Computed values

LAK on r2SCAN geometries predicts that a Ga atom (bonded to 4 O at 1.81 to 1.88 Å) (the lower in coupling of 2 such) in a-In–Ga–Zn–O with cation ratio In:Ga:Zn = 1:4:1 (defect-free, quenched sample 4) (remark: such values missed their lab check; a learned potential made the glass) has a ⁷¹Ga quadrupolar coupling constant C_Q of 16.5 MHz.
LAK on r2SCAN geometries predicts that a Ga atom (bonded to 4 O; 2.93 Å from the defect) at interstitial H (charge +1; as a hydroxyl; nearest metals Ga at 2.5 Å, Ga at 2.6 Å, Ga at 2.7 Å, Zn at 2.9 Å and Ga at 2.9 Å) in amorphous Ga-Zn oxide (Ga:Zn = 2:1) (remark: such values missed their lab check; a learned potential made the glass; includes a lasting rearrangement of the glass) has a ⁷¹Ga quadrupolar coupling constant C_Q of 9.5 MHz.
DFT (r2SCAN) gives a Ga atom (bonded to 5 O; 3.39 Å from the defect) at an O vacancy with one H 2.1 Å away (charge -1; as H on metal; the missing O was bonded to 3 Ga; the metals nearest to the vacant site are Ga at 1.5 Å, Ga at 1.6 Å, Ga at 2.1 Å, Ga at 3.2 Å and Zn at 3.3 Å) in Ga-Zn-O in the amorphous phase (Ga:Zn at. ratio 5:1) (remark: such values missed their lab check; a learned potential made the glass; metals trap two of the electrons) a ⁷¹Ga quadrupolar coupling constant C_Q of 26.4 MHz and an EFG asymmetry parameter η of 0.27.
HSE06 on r2SCAN geometries gives a Ga atom (neighbours O at 1.88, 1.88, 1.89 and 1.90 Å; nearest metal Ga at 2.97 Å; 3.92 Å from the defect) at an O vacancy (charge +2; the missing O was bonded to 3 Ga; nearest metals Ga at 1.9 Å, Ga at 1.9 Å, Ga at 2.0 Å, Ga at 3.5 Å and Ga at 3.6 Å) in In-Ga-O in the amorphous phase (In:Ga at. ratio 1:5) (remark: such values missed their lab check; a learned potential made the glass) a ⁷¹Ga quadrupolar coupling constant C_Q of 19.8 MHz and an EFG asymmetry parameter η of 0.76.
HSE06 on r2SCAN geometries predicts that a Ga atom (neighbours O at 1.87, 1.88, 2.00 and 2.08 Å; H at 1.77 Å; nearest metal Ga at 2.87 Å; 1.77 Å from the defect) at an O vacancy holding two H (charge +2; as one H on metal and a hydroxyl; the missing O was bonded to 3 Ga; nearest metals Ga at 1.8 Å, Ga at 1.8 Å, Ga at 2.3 Å, Ga at 2.9 Å and Ga at 3.3 Å) in amorphous Ga2O3 (remark: such values missed their lab check; a learned potential made the glass) has a ⁷¹Ga quadrupolar coupling constant C_Q of -15.8 MHz and an EFG asymmetry parameter η of 0.76.